Simulation summary

crystal, symmetry, functional, result
MnAl2Br2Cl6, C2/m, r²SCAN+U+rVV10, electron density-of-states effective mass 13 m_e; effective density of states in the conduction band at 300 K 1.2e+21 cm^-3; energy distance to the next-lowest conduction band with the same spin orientation 0.11 eV; m_h* 30 m_e; m_h* (DOS) 13 m_e; valence-band effective DOS at 300 K 1.2e+21 cm^-3
BaGaH4I, C2/m, r²SCAN, electron density-of-states effective mass 0.81 m_e; effective density of states in the conduction band at 300 K 1.8e+19 cm^-3; splitting between the lowest and second-lowest conduction bands 0.94 eV; m_h* 2.8 m_e; m_h* (DOS) 4.4 m_e; valence-band effective DOS at 300 K 2.3e+20 cm^-3
stannite GaZn₂CuSe₄, -, r²SCAN, electron density-of-states effective mass 0.11 m_e; effective density of states in the conduction band at 300 K 9.3e+17 cm^-3; splitting between the lowest and second-lowest conduction bands 1.44 eV; m_h* 0.81 m_e; m_h* (DOS) 1.1 m_e; valence-band effective DOS at 300 K 2.8e+19 cm^-3
GdWN3, P21/m, r²SCAN, electron density-of-states effective mass 1.0 m_e; effective density of states in the conduction band at 300 K 2.7e+19 cm^-3; energy distance to the next-lowest conduction band with the same spin orientation 0.49 eV; m_h* 1.1 m_e; m_h* (DOS) 2.9 m_e; valence-band effective DOS at 300 K 1.2e+20 cm^-3
Fr₃GeS₃, C2/m, r²SCAN+rVV10, electron density-of-states effective mass 1.1 m_e; effective density of states in the conduction band at 300 K 2.8e+19 cm^-3; splitting between the lowest and second-lowest conduction bands 0.52 eV; m_h* 1.5 m_e; m_h* (DOS) 2.1 m_e; valence-band effective DOS at 300 K 7.4e+19 cm^-3
potassium zinc plutonium selenide (KZnPuSe₃), Cmcm, r²SCAN+rVV10, electron density-of-states effective mass 4.6 m_e; effective density of states in the conduction band at 300 K 2.5e+20 cm^-3; energy distance to the next-lowest conduction band with the same spin orientation 0.07 eV; absolute energy difference between the majority- and minority-spin conduction band edges 1.00 eV; m_h* 1.1 m_e; m_h* (DOS) 1.3 m_e
sodium technetium nitride (Na₃TcN₃), P2₁/c, r²SCAN, electron density-of-states effective mass 5.4 m_e; effective density of states in the conduction band at 300 K 3.1e+20 cm^-3; splitting between the lowest and second-lowest conduction bands 0.00 eV; m_h* 4.4 m_e; m_h* (DOS) 5.7 m_e; valence-band effective DOS at 300 K 3.4e+20 cm^-3
barium strontium mercury antimonide (BaSrHgSb₂), Cmc2₁, r²SCAN+rVV10, electron density-of-states effective mass 0.14 m_e; effective density of states in the conduction band at 300 K 1.4e+18 cm^-3; splitting between the lowest and second-lowest conduction bands 0.50 eV; m_h* 0.30 m_e; m_h* (DOS) 0.34 m_e; valence-band effective DOS at 300 K 5e+18 cm^-3
sodium lithium cerium bromide (NaLiCe₂Br₈), P2/m, r²SCAN+U, electron density-of-states effective mass 18 m_e; effective density of states in the conduction band at 300 K 1.9e+21 cm^-3; energy distance to the next-lowest conduction band with the same spin orientation 0.01 eV; m_h* (DOS) 32 m_e; valence-band effective DOS at 300 K 4.5e+21 cm^-3; energy separation to the next valence band of the same spin 1.05 eV
PbAu2F8, I422, r²SCAN, electron density-of-states effective mass 3.4 m_e; effective density of states in the conduction band at 300 K 1.5e+20 cm^-3; splitting between the lowest and second-lowest conduction bands 0.00 eV; m_h* 2.4 m_e; m_h* (DOS) 3.2 m_e; valence-band effective DOS at 300 K 1.5e+20 cm^-3
actinium niobium oxide (Ac₅Nb₂O₁₂), C2/m, r²SCAN, electron density-of-states effective mass 7.0 m_e; effective density of states in the conduction band at 300 K 4.6e+20 cm^-3; energy distance to the next-lowest conduction band with the same spin orientation 0.28 eV; m_h* 15 m_e; m_h* (DOS) 10 m_e; valence-band effective DOS at 300 K 8.2e+20 cm^-3
Cs6Po2O, P-3m1, r²SCAN+rVV10, electron density-of-states effective mass 0.32 m_e; effective density of states in the conduction band at 300 K 4.5e+18 cm^-3; splitting between the lowest and second-lowest conduction bands 1.00 eV; m_h* 7.4 m_e; m_h* (DOS) 9.4 m_e; valence-band effective DOS at 300 K 7.2e+20 cm^-3
cesium nickel selenide (CsNi₂Se₃), P3̄m1, r²SCAN+rVV10, electron density-of-states effective mass 3.3 m_e; effective density of states in the conduction band at 300 K 1.5e+20 cm^-3; splitting between the lowest and second-lowest conduction bands 0.46 eV; m_h* 2.9 m_e; m_h* (DOS) 6.6 m_e; valence-band effective DOS at 300 K 4.2e+20 cm^-3
K2HfTeO6, Fm-3m, r²SCAN, electron density-of-states effective mass 0.90 m_e; effective density of states in the conduction band at 300 K 2.2e+19 cm^-3; splitting between the lowest and second-lowest conduction bands 2.47 eV; m_h* 2.0 m_e; m_h* (DOS) 7.7 m_e; valence-band effective DOS at 300 K 5.4e+20 cm^-3
MgAgGe₂O₆, C2/c, r²SCAN, electron density-of-states effective mass 11 m_e; effective density of states in the conduction band at 300 K 9.5e+20 cm^-3; energy distance to the next-lowest conduction band with the same spin orientation 0.00 eV; m_h* 6.5 m_e; m_h* (DOS) 11 m_e; valence-band effective DOS at 300 K 9.4e+20 cm^-3
LuAM (Al₂Lu₄O₉), -, r²SCAN, electron density-of-states effective mass 0.42 m_e; effective density of states in the conduction band at 300 K 6.8e+18 cm^-3; splitting between the lowest and second-lowest conduction bands 1.18 eV; m_h* 14 m_e; m_h* (DOS) 15 m_e; valence-band effective DOS at 300 K 1.4e+21 cm^-3